ThSnS3 [P2_1/m, monoclinic] by HSE06 hybrid DFT => E_f -1.44 eV per atom
Ni7Cu2 [C2/m, monoclinic] by DFT (PBEsol) => net magnetization 0.40 μ_B/atom
CaCu [P63/mmc] by r2SCAN meta-GGA => volume 26.5 Å3/atom
Zr2CoRuSi2 [C2/m, monoclinic] by LDA (VWN) => electronic DOS in a window of about ±0.2 eV centered on the Fermi energy 0.573 states/eV per atom
C20H8S2 [P2_1/c, monoclinic], at 6 GPa by DSH => computed smallest direct gap 3.154 eV
SmAlH6 [R-3m] by PET-OMat-S (machine-learned potential) => C44 31.90 GPa, ν_VRH 0.223, longitudinal wave velocity of the polycrystalline aggregate 5.693 km s⁻¹, polycrystalline shear wave velocity 3.400 km s⁻¹, Debye temperature ΘD from the average sound velocity 539.4 K
Sn3Te4 [R-3m, rhombohedral], -0.75% biaxial strain in the (0001) plane by rVV10 => computed band gap 0.00 eV
KNaLiAg3P2 [R3m] by DFT (PBEsol) => volume 21.6 Å3/atom
SnI3Br [Pmn2_1, orthorhombic] by TM (remark: doubtful) => conduction-band effective mass 1.34 m_e
Mo2Co [I4/mcm, tetragonal], -2.25% uniaxial strain along [110], other dimensions held by BLYP => electronic DOS in a window of about ±0.2 eV centered on the Fermi energy 1.107 states/eV per atom
ordered Ag2CdSi0.5Ge0.5Se2Te2 [C2, monoclinic] by HSE06 hybrid DFT => computed band gap 1.24 eV
Ta2VSnSe8 [P3m1, trigonal] by PET-OMat-S (machine-learned potential) (remark: doubtful: it includes the strain energy of another functional's geometry) => E_f -0.59 eV per atom